Calculated properties

Q: What does rVV10 give for a N-on-S substitution (site 2 of 3) in Pt₄S₃Se₄Te (P1) (1-in-6 replacement)?
A: The density of states within about 0.4 eV of the Fermi level is 0.257 states/eV per atom.

Task: estimate the LDA result for Mg₄SiGeO₈ (P3m1).
Answer: formation energy -2.9 eV/atom

Task: estimate the GGA-PBEsol result for a Ni-on-Sc substitution (site 1 of 2) in Y₃ScO₆ (R3̄) (1-in-4 replacement).
Answer: computed widest gap near the Fermi level 2.099 eV and computed gap between filled and empty levels 0.000 eV

Q: What does GGA-PBEsol give for BaSrSi (Pnma)?
A: The volume is 34 Å³/atom.

Task: estimate the r²SCAN-L result for Pt₂SnBi (P6̄m2).
Answer: density of states within about 0.2 eV of the Fermi level 0.405 states/eV per atom and mean Fermi velocity 8.493 10⁵ m/s

Q: What does GGA-PBEsol give for S substituting for O in SrB2MnO6 (R-3) (1 in 24)?
A: The substitution energy is 3.7 eV.

Task: estimate the r²SCAN result for the (010) face of HfRh₆Al₅ (Cmmm) (film thickness 18.9 Å).
Answer: work function 5.0 eV

Task: estimate the r²SCAN result for In₄PAs₂Sb (I4̄2m).
Answer: lattice constant a 6.180 Å and lattice constant c 12.28 Å